compound, symmetry, system, theory, result
Ta2H, "C2/m, No. 12", -, optB86b-vdW, calculated band gap E_g 0.0 eV
NiPtCoMn, "Pmm2, No. 25", "(100) biaxial strain, ε = -0.5%", SevenNet-0 (machine-learned potential), atomic volume 12 Å3/atom